Computed values

CdMg<sub>5</sub>S<sub>5</sub>Se in P3m1, no. 156
functional: DFT (PBEsol)
directional harmonic mean hole mass ⟨1/m<sub>h</sub>*⟩⁻¹: 0.690 mₑ
shear modulus (VRH average): 16.88 GPa
Young's modulus E in the Hill approximation: 46.06 GPa
C11: 81.96 GPa
C12: 48.73 GPa

CdSiBr<sub>6</sub> in R-3, no. 148
functional: WC
shear modulus (VRH average): 15.56 GPa
Young's modulus E in the Hill approximation: 40.13 GPa
C11: 48.43 GPa
C12: 18.31 GPa
C13: 22.49 GPa